With r²SCAN, we obtain for Hf<sub>5</sub>GaSn<sub>3</sub> (space group P6<sub>3</sub>/mcm) a compression modulus of 124 GPa.

With r²SCAN, we obtain for Ga<sub>27</sub>As<sub>25</sub>N<sub>2</sub> (space group P1) a vertical energy gap from the conduction band edge to the next band up of 1.24 eV, a closest approach in energy of the top valence band to the next lower band around the VBM of 0.01 eV, a hole effective mass in the lightest direction of 0.18 mₑ, a largest principal effective mass of holes of 0.88 mₑ, an energy separation between the VBM and the opposite-spin valence band edge of 0.00 eV and a vertical energy spacing from the valence band edge to the next band below of 0.07 eV.

With AMSET (r2SCAN's bands fitted to HSE06's, with spin-orbit coupling), we obtain for K<sub>5</sub>AuI<sub>4</sub> (space group I4/mmm) an AMSET-calculated hole mobility μ<sub>h</sub> at room temperature of 0.42 cm²/(V s), an AMSET thermopower at room temperature for 10¹⁹ cm⁻³ hole doping of 501 uV/K, a hole mobility μ<sub>h</sub> at room temperature along the second-highest-mobility axis (AMSET) of 1 cm²/(V s), a polar optical phonon scattering rate of holes in the pure crystal at room temperature of 710.7 per ps, a relative contribution of polar optical phonons to hole scattering in the pure crystal at room temperature of 97 % and an AMSET electrical conductivity at room temperature for a hole concentration of 10¹⁹ cm⁻³ of 1 S/cm.

Calculations on MnFe<sub>5</sub> (space group Cmmm) with r²SCAN yield a compression modulus of 150 GPa.

Calculations on the (1 1 0) face of NaAlSe<sub>2</sub> (space group I4/mcm) with r²SCAN yield a surface energy per unit area of 0.17 J m-2.

Calculations on BaMg<sub>2</sub>O<sub>3</sub> (space group P-3m1) with HSE06 yield a calculated band-gap energy of 2.79 eV.

With PBEsol, we obtain for Ti<sub>2</sub>ZnIn (space group P4/mmm) an average volume per atom of 16.6 Å^3/atom.

With Boltzmann equation in r2SCAN+U, we obtain for Ni34Zr3O40 (space group I4/mmm) (remark: without scattering by spins) an average κ<sub>lat</sub> (r2SCAN+U, 300 K) of 12.9 W m⁻¹ K⁻¹.

Calculations on Rh<sub>2</sub>Sn<sub>3</sub>S<sub>3</sub> (space group R-3) with AMSET without the carriers' screening of phonons (r2SCAN's bands fitted to HSE06's, with spin-orbit coupling) yield a POP share of the total electron scattering rate at 600 K (pure crystal) of 91 %, an n-type power factor anisotropy at 600 K (AMSET, best-axis peak over worst-axis value at the same doping) of 2.4, a (S²σ)_max along the best-performing axis (n-type, T = 600 K, AMSET) of 30.3 μW/(cm K²), an n-type electrical conductivity from AMSET at a carrier density of 10¹⁹ cm⁻³ and T = 600 K of 12 S/cm and a μ<sub>e</sub> (n = 10¹⁹ cm⁻³, 600 K, AMSET) of 8 cm²/(V s).

Calculations on MgW<sub>3</sub>N<sub>4</sub> (space group Pm-3m) with r²SCAN yield a spin polarization of the current (negative for minority spin) of 0.00 %, a minimum directional plasma frequency of 6.51 eV, a highest Drude plasma frequency along any direction of 6.51 eV, a resistivity–MFP product of 7.8 10⁻¹⁶ Ω m², a resistivity–mean free path product along the most favorable axis of 7.8 10⁻¹⁶ Ω m² and a ρ × λ (worst-case axis) of 7.8 10⁻¹⁶ Ω m².

Calculations on Fe<sub>8</sub>Co<sub>2</sub>Si (space group C2/m) with r²SCAN yield a maximum atomic magnetic moment μ<sub>max</sub> of 2.83 μB, a saturation magnetisation μ_0M_s of 2.25 T, an absolute value of the spin polarization at E<sub>F</sub> of 31 % and an energy advantage of parallel spin alignment over the best alternative arrangement of 57 meV per magnetic atom.

With r2SCAN+rVV10, we obtain for the (1 0 0) face of Ba<sub>2</sub>Cd<sub>2</sub>As<sub>3</sub> (space group C2/m) a surface energy per unit area of 0.71 J m-2.